Calculated properties

When CaNiIn2 [Cmcm] is calculated with r2SCAN, the integrated solar absorptance A_sol of an optically flat surface is 41 %, the −Re(ε)/Im(ε) at a wavelength of 633 nm is 0.00 and the reflectance R at λ = 633 nm is 49 %.
When K2RhInH6 [Fm-3m] is calculated with a calculation of effective masses (r2SCAN on HSE06's structure, without spin-orbit coupling), the depth of the highest opposite-spin valence state below the valence band maximum is 0.00 eV and the average effective mass of the heavier carrier (r2SCAN) is 0.28 m0.
We ran r2SCAN on MgNb2B6 [P6/mmm] and found that its ρ(300 K) is 18.1 micro-ohm cm.
We ran r2SCAN on FrUTaO6 [P41] and found that its bulk modulus B is 83 GPa.
When Na3CuSn2S6 [P63] is calculated with r2SCAN, the magnetic moment per atom is 0.00 μ_B/atom.
We ran r2SCAN on LiNiBe2 [Fm-3m] and found that its formation energy is -0.08 eV/atom.
We ran r2SCAN on Ac2GeF2 [P-3m1] and found that its magnetic moment per atom is 0.00 μ_B/atom.
We ran r2SCAN+rVV10 on RbAcSiSe4 [P21/m] and found that its formation energy is -1.53 eV/atom.
We ran r2SCAN+rVV10 on Zn3PoBr4 [P1] and found that its theoretical smallest direct band-gap energy E_g,dir is 2.64 eV.
We ran PBEsol on Ca3Ag2ZnPb3 [P-6m2] and found that its minimum directional plasma frequency is 3.77 eV, its maximum plasma frequency over all directions is 4.99 eV, its rms electron velocity at the Fermi level is 6.31 10⁵ m/s, its resistivity–mean free path product is 18.8 10⁻¹⁶ Ω m², its resistivity–mean free path product along the most favorable axis is 14.0 10⁻¹⁶ Ω m² and its resistivity–mean free path product along the least favorable axis is 22.7 10⁻¹⁶ Ω m².
We ran r2SCAN+rVV10 on PbCN2 (lead cyanamide) [Pnma] and found that its conduction-band effective mass is 0.51 m0.
We ran Boltzmann equation in PET-MAD, on a structure that the potential relaxed and DFT didn't on Hf2N2Te [P-3m1] (temperature: 300) and found that its average κ_L at room temperature (MLIP, BTE) is 7.49 W m⁻¹ K⁻¹, its κ_ph at room temperature along the most thermally conductive direction, from the BTE using a machine learning potential (MLP) is 9.22 W m⁻¹ K⁻¹, its phonon thermal conductivity κ_ph in the direction where it is lowest, from the Boltzmann equation with an ML potential at room temperature is 4.01 W m⁻¹ K⁻¹, its MLIP-based Boltzmann-transport lattice thermal conductivity anisotropy (highest/lowest direction) at room temperature is 2.30, its isotopically pure mean κ_L at room temperature (MLIP, BTE) is 7.66 W m⁻¹ K⁻¹ and its MLIP-BTE average phonon linewidth normalized by frequency at room temperature is 1.1 %.
We ran r2SCAN on HfF4 [P42/m] and found that its theoretical smallest direct band-gap energy E_g,dir is 6.62 eV.
When CsRbPt [P63/mmc] is calculated with r2SCAN+rVV10, the theoretical smallest direct band-gap energy E_g,dir is 1.99 eV.
We ran r2SCAN on double perovskite barium indium tantalate and found that its crystal density is 7.73 g/cm3, its energy relative to the most stable decomposition products is -71 meV per atom and its cohesive energy of the solid is 6.13 eV/atom.
When AgHgSbI6 [R3] is calculated with r2SCAN+rVV10, the crystal density is 6.04 g/cm3, the energy relative to the most stable decomposition products is 13 meV per atom and the cohesive energy of the solid is 2.03 eV/atom.